Calculated properties

[rVV10] VNiP₂S₆ (space group C2, no. 5): Ni-site bond length averaged over the 6 nearest neighbours = 2.489 angstrom